Computed values

crystal	symmetry	system	functional	remark	principal ¹⁷O hyperfine value (smallest in size) [MHz]	principal ¹⁷O hyperfine value (middle in size) [MHz]	principal ¹⁷O hyperfine value (largest in size) [MHz]	core-polarization part of the isotropic ¹⁷O hyperfine coupling [MHz]
o-hafnium oxide	Pca21	Ta–La defect pair (Ta(Hf)–La(Hf)), charge -1, spin 1/2, about C1 symmetry, nucleus: O with 1 Ta at 1.94 Å, 1 Hf at 2.05 Å and 1 La at 2.41 Å, 1.94 Å from the atom with the most spin	hybrid DFT (HSE06)	the electron may be partly the host's own	-3.56	5.23	7.25	0.54
rutile titanium dioxide	-	Ga–Al defect pair (Ga(Ti)–Al(Ti)), charge -1, spin 1/2, about C1 symmetry, nucleus: O with 2 Ti at 1.89 to 1.99 Å and 1 Al at 1.94 Å, 2.69 Å from the atom with the most spin, mean of 2 alike	hybrid DFT (HSE06)	this charge is never the stable one	-1.57	-1.78	-15.7	3.75
alpha-alumina	R-3c	Zr–Ge defect pair (Zr(Al)–Ge(Al)), charge +1, spin 1/2, about C3 symmetry, nucleus: O with 1 Ge at 1.82 Å and 3 Al at 1.88 to 2.06 Å, 1.82 Å from the atom with the most spin, mean of 3 alike	hybrid DFT (HSE06)	this charge is never the stable one	-42.4	-42.5	-69.7	6.42
β-gallium oxide	-	vacancy–In defect pair (V(O)–In(Ga)), charge +1, spin 1/2, on the Ga site with 4 O at a mean 1.84 Å and the O site with 3 Ga at a mean 1.91 Å, about Cs symmetry, nucleus: O with 3 Ga at 1.84 to 1.97 Å, 3.05 Å from the atom with the most spin, mean of 2 alike	hybrid DFT (HSE06)	this charge is never the stable one	-12.9	-13.0	-23.3	2.55
ordered Hf0.5Zr0.5O2	Pc	Y–Sc defect pair (Y(Hf)–Sc(Hf)), polar orthorhombic phase, Hf and Zr in alternate (001) planes, charge -1, spin 1/2, about C1 symmetry, nucleus: O with 1 Sc at 2.05 Å, 1 Zr at 2.14 Å, 1 O at 2.33 Å and 1 Y at 2.43 Å, with the most spin	hybrid DFT (HSE06)	this charge is never the stable one	35.2	36.3	-223	74.2
rutile GeO2	P42/mnm	Sb on Ge's site next to a vacancy of Ge, charge -2, spin 1/2, about C1 symmetry, nucleus: O with 3 Ge at 1.86 to 1.92 Å, 2.56 Å from the atom with the most spin	hybrid DFT (HSE06)	-	-0.05	-0.40	-12.6	2.98
m-zirconia	-	Mg–Hf defect pair (Mg(Zr)–Hf(Zr)), charge -1, spin 1/2, about C1 symmetry, nucleus: O with 2 Zr at 1.99 to 2.02 Å and 1 Mg at 2.14 Å, 2.77 Å from the atom with the most spin	hybrid DFT (HSE06)	this charge is never the stable one	0.40	0.50	-12.1	3.30
hexagonal lanthanum oxide	P-3m1	Hf–Hf defect pair (Hf(La)–Hf(La)), charge +1, spin 1/2, about C1 symmetry, nucleus: O with 1 Hf at 2.02 Å and 3 La at 2.46 to 2.72 Å, part of the defect, 2.02 Å from the atom with the most spin	hybrid DFT (HSE06)	this charge is never the stable one	-8.27	-8.28	-11.4	0.52
magnesium oxide	Fm-3m	Pt-on-Mg substitution (Pt(Mg)), charge +1, spin 1/2, about D4h symmetry, nucleus: O with 5 Mg at 2.02 to 2.11 Å and 1 Pt at 2.26 Å, 2.26 Å from the atom with the most spin, mean of 2 alike	hybrid DFT (HSE06)	-	-72.4	-72.4	-153	21.7
wurtzite ZnO	P63mc	Pd on Zn's site, charge 0, spin 1, about Cs symmetry, nucleus: O with 3 Zn at 1.97 Å and 1 Pd at 2.14 Å, 2.14 Å from the atom with the most spin, mean of 2 alike	hybrid DFT (HSE06)	-	-21.0	-22.8	-61.4	11.3
cubic yttrium oxide	-	O–O defect pair (O(i)–O(i)), charge +1, spin 1/2, about C1 symmetry, nucleus: O with 1 O at 1.32 Å and 3 Y at 2.33 to 2.64 Å, 1.32 Å from the atom with the most spin	hybrid DFT (HSE06)	-	34.3	38.1	-165	53.7